Crystal	Symmetry	Functional	Plasma energy ħω_p [eV]	Root-mean-square Fermi velocity [×10⁵ m/s]	ρλ [×10⁻¹⁶ Ω m²]	Lowest plasma frequency ωp [eV]	Maximum plasma frequency [eV]	Product of bulk resistivity and mean free path (ρ0λ) along the optimal axis [×10⁻¹⁶ Ω m²]
LaW2B6	Immm	r2SCAN meta-GGA	4.58	5.68	14.1	4.40	4.82	12.4